DFT results

DFT (r2SCAN) gives Ni2 Sc1 Y2 [No. 12] a magnetic moment of 0.00 μ_B/atom.

r2SCAN+U gives B1 Mn1 Na3 O7 P1 [No. 11] an E_above_hull of 11 meV atom⁻¹ and a density ρ of 3.00 g/cm3.

DFT (r2SCAN) predicts that Co1 Fe3 P2 [No. 26] has a Fe 3d partial density of states at the Fermi level per eV per Fe atom of 0.22, a Co 3d partial density of states at the Fermi level per eV per Co atom of 0.29 and a P 3p partial density of states at the Fermi level per eV per P atom of 0.037.

DFT (r2SCAN) gives Ge5 Sc2 [No. 59] a volume of 18.4 A^3/atom.

DFT (r2SCAN) gives Ag1 Cu1 In2 [No. 38] a formation energy per atom of 0.03 eV atom⁻¹.

DFT (r2SCAN) predicts that Au4 Sb1 Sn2 [No. 11] has a formation energy per atom of -0.02 eV atom⁻¹.

DFT (r2SCAN) predicts that Ag3 In2 Sb1 Se6 [No. 164] has a real part of the dielectric function at 633 nm of 12 and an ε_2 at 633 nm of 12.

DFT (r2SCAN) predicts that CaTa2O3(PO4)2 [C2/c] has a VB1–VB2 splitting of 0.05 eV.